Simulation summary

Formula  Space group  Method  Result
Ca₃BN₃  P6₃/m, #176  DFT-r2SCAN  mean atoms-in-molecules (AIM) basin volume for Ca 13.3 Å³; mean atoms-in-molecules (AIM) basin volume for B 3.0 Å³; mean atoms-in-molecules (AIM) basin volume for N 18.6 Å³
Tl3TaSe3S  R3m  r²SCAN+rVV10  mean atoms-in-molecules (AIM) basin volume for Tl 30.2 Å³; mean atoms-in-molecules (AIM) basin volume for Ta 15.6 Å³; mean atoms-in-molecules (AIM) basin volume for Se 34.1 Å³; mean atoms-in-molecules (AIM) basin volume for S 30.8 Å³
Gd₃MnGaS₇  P6₃, #173  DFT-r2SCAN  mean atoms-in-molecules (AIM) basin volume for Gd 16.7 Å³; mean atoms-in-molecules (AIM) basin volume for Mn 10.7 Å³; mean atoms-in-molecules (AIM) basin volume for Ga 11.5 Å³; mean atoms-in-molecules (AIM) basin volume for S 26.0 Å³
MoNi₁₂In₃  P4/mmm, #123  DFT-r2SCAN  mean atoms-in-molecules (AIM) basin volume for Mo 12.8 Å³; mean atoms-in-molecules (AIM) basin volume for Ni 11.8 Å³; mean atoms-in-molecules (AIM) basin volume for In 14.1 Å³
Ba2CrH6  Fm-3m  DFT-r2SCAN  mean atoms-in-molecules (AIM) basin volume for Ba 26.8 Å³; mean atoms-in-molecules (AIM) basin volume for Cr 11.2 Å³; mean atoms-in-molecules (AIM) basin volume for H 11.0 Å³
Cs₂HgU₂Te₆  C2/m, #12  r²SCAN+rVV10  mean atoms-in-molecules (AIM) basin volume for Cs 40.4 Å³; mean atoms-in-molecules (AIM) basin volume for Hg 27.1 Å³; mean atoms-in-molecules (AIM) basin volume for U 23.1 Å³; mean atoms-in-molecules (AIM) basin volume for Te 47.8 Å³
GaAl₂N₃  Cm, #8  DFT-r2SCAN  mean atoms-in-molecules (AIM) basin volume for Ga 9.0 Å³; mean atoms-in-molecules (AIM) basin volume for Al 3.8 Å³; mean atoms-in-molecules (AIM) basin volume for N 15.9 Å³
Ca₂Mg₂Cu₃  C2/m, #12  DFT-r2SCAN  mean atoms-in-molecules (AIM) basin volume for Ca 18.7 Å³; mean atoms-in-molecules (AIM) basin volume for Mg 9.6 Å³; mean atoms-in-molecules (AIM) basin volume for Cu 32.1 Å³
Ba₂PdAu₂  C2/m, #12  DFT-r2SCAN  mean atoms-in-molecules (AIM) basin volume for Ba 28.3 Å³; mean atoms-in-molecules (AIM) basin volume for Pd 27.0 Å³; mean atoms-in-molecules (AIM) basin volume for Au 33.2 Å³
PNF2  Cmc21  r²SCAN+rVV10  mean atoms-in-molecules (AIM) basin volume for P 3.0 Å³; mean atoms-in-molecules (AIM) basin volume for N 18.5 Å³; mean atoms-in-molecules (AIM) basin volume for F 15.7 Å³
C₆H₁₃Cl₂NO₂PtS  P1̄, #2  r²SCAN+rVV10  mean atoms-in-molecules (AIM) basin volume for N 8.2 Å³; mean atoms-in-molecules (AIM) basin volume for H 5.9 Å³; mean atoms-in-molecules (AIM) basin volume for Pt 21.7 Å³; mean atoms-in-molecules (AIM) basin volume for C 10.0 Å³; mean atoms-in-molecules (AIM) basin volume for O 14.8 Å³; mean atoms-in-molecules (AIM) basin volume for S 10.2 Å³
NbRh2Au  P4/mmm  DFT-r2SCAN  mean atoms-in-molecules (AIM) basin volume for Nb 12.4 Å³; mean atoms-in-molecules (AIM) basin volume for Rh 15.7 Å³; mean atoms-in-molecules (AIM) basin volume for Au 17.5 Å³
Ba₃VO₅  I4/mcm, #140  r²SCAN+U  mean atoms-in-molecules (AIM) basin volume for Ba 23.5 Å³; mean atoms-in-molecules (AIM) basin volume for V 8.2 Å³; mean atoms-in-molecules (AIM) basin volume for O 15.7 Å³
T′-neodymium copper oxide  I4/mmm, #139  r²SCAN+U  mean atoms-in-molecules (AIM) basin volume for Nd 15.9 Å³; mean atoms-in-molecules (AIM) basin volume for Cu 12.1 Å³; mean atoms-in-molecules (AIM) basin volume for O 13.0 Å³
TiMo₂Te₆  C2/m, #12  r²SCAN+rVV10  mean atoms-in-molecules (AIM) basin volume for Ti 10.7 Å³; mean atoms-in-molecules (AIM) basin volume for Mo 15.8 Å³; mean atoms-in-molecules (AIM) basin volume for Te 32.9 Å³
NaYI₄  P2/m, #10  r²SCAN+rVV10  mean atoms-in-molecules (AIM) basin volume for Na 9.8 Å³; mean atoms-in-molecules (AIM) basin volume for Y 16.0 Å³; mean atoms-in-molecules (AIM) basin volume for I 51.7 Å³
C₁₃H₁₄OS  P1̄, #2  r²SCAN+rVV10  mean atoms-in-molecules (AIM) basin volume for C 9.7 Å³; mean atoms-in-molecules (AIM) basin volume for H 6.6 Å³; mean atoms-in-molecules (AIM) basin volume for O 14.1 Å³; mean atoms-in-molecules (AIM) basin volume for S 31.8 Å³
Fe₄RuRh₁₅  P4/mmm, #123  DFT-r2SCAN  mean atoms-in-molecules (AIM) basin volume for Fe 9.9 Å³; mean atoms-in-molecules (AIM) basin volume for Ru 13.3 Å³; mean atoms-in-molecules (AIM) basin volume for Rh 14.5 Å³
MnFeRuSi  F4̄3m, #216  DFT-r2SCAN  mean atoms-in-molecules (AIM) basin volume for Mn 9.5 Å³; mean atoms-in-molecules (AIM) basin volume for Fe 11.0 Å³; mean atoms-in-molecules (AIM) basin volume for Ru 15.9 Å³; mean atoms-in-molecules (AIM) basin volume for Si 11.5 Å³
Ba₂CeThO₆  P2₁/c, #14  DFT-r2SCAN  mean atoms-in-molecules (AIM) basin volume for Ba 24.4 Å³; mean atoms-in-molecules (AIM) basin volume for Ce 15.6 Å³; mean atoms-in-molecules (AIM) basin volume for Th 17.8 Å³; mean atoms-in-molecules (AIM) basin volume for O 15.8 Å³
BaLaF₅  C2/c, #15  DFT-r2SCAN  mean atoms-in-molecules (AIM) basin volume for Ba 23.8 Å³; mean atoms-in-molecules (AIM) basin volume for La 17.4 Å³; mean atoms-in-molecules (AIM) basin volume for F 14.9 Å³
K₅AgI₄  I4/mmm, #139  r²SCAN+rVV10  mean atoms-in-molecules (AIM) basin volume for K 23.3 Å³; mean atoms-in-molecules (AIM) basin volume for Ag 58.3 Å³; mean atoms-in-molecules (AIM) basin volume for I 62.7 Å³
NaCuSe  P4/nmm, #129  DFT-r2SCAN  mean atoms-in-molecules (AIM) basin volume for Na 9.3 Å³; mean atoms-in-molecules (AIM) basin volume for Cu 13.8 Å³; mean atoms-in-molecules (AIM) basin volume for Se 32.9 Å³
disodium tetratellurite  P1̄, #2  DFT-r2SCAN  mean atoms-in-molecules (AIM) basin volume for Na 8.9 Å³; mean atoms-in-molecules (AIM) basin volume for Te 18.4 Å³; mean atoms-in-molecules (AIM) basin volume for O 15.9 Å³
Cs₂SiSe₃  C2/m, #12  r²SCAN+rVV10  mean atoms-in-molecules (AIM) basin volume for Cs 39.7 Å³; mean atoms-in-molecules (AIM) basin volume for Si 8.8 Å³; mean atoms-in-molecules (AIM) basin volume for Se 42.6 Å³
Ca2PdSb2  C2/m  r²SCAN+rVV10  mean atoms-in-molecules (AIM) basin volume for Ca 14.9 Å³; mean atoms-in-molecules (AIM) basin volume for Pd 24.9 Å³; mean atoms-in-molecules (AIM) basin volume for Sb 36.3 Å³
Ni₃Rh₈  C2/m, #12  DFT-r2SCAN  mean atoms-in-molecules (AIM) basin volume for Ni 10.6 Å³; mean atoms-in-molecules (AIM) basin volume for Rh 14.0 Å³
CsTcF8  P4/nmm  DFT-r2SCAN  mean atoms-in-molecules (AIM) basin volume for Cs 34.5 Å³; mean atoms-in-molecules (AIM) basin volume for Tc 7.4 Å³; mean atoms-in-molecules (AIM) basin volume for F 14.3 Å³
Y₂RhAgC  P4/mmm, #123  DFT-r2SCAN  mean atoms-in-molecules (AIM) basin volume for Y 15.6 Å³; mean atoms-in-molecules (AIM) basin volume for Rh 23.4 Å³; mean atoms-in-molecules (AIM) basin volume for Ag 29.2 Å³; mean atoms-in-molecules (AIM) basin volume for C 12.7 Å³
Ba₈Au₃  R3̄, #148  DFT-r2SCAN  mean atoms-in-molecules (AIM) basin volume for Ba 46.2 Å³; mean atoms-in-molecules (AIM) basin volume for Au 56.6 Å³
Lu3Al2  P42/mnm  DFT-r2SCAN  mean atoms-in-molecules (AIM) basin volume for Lu 20.2 Å³; mean atoms-in-molecules (AIM) basin volume for Al 28.8 Å³
CeY₂PuO₈  Pmmm, #47  r²SCAN+U  mean atoms-in-molecules (AIM) basin volume for Ce 15.0 Å³; mean atoms-in-molecules (AIM) basin volume for Y 11.8 Å³; mean atoms-in-molecules (AIM) basin volume for Pu 13.5 Å³; mean atoms-in-molecules (AIM) basin volume for O 12.6 Å³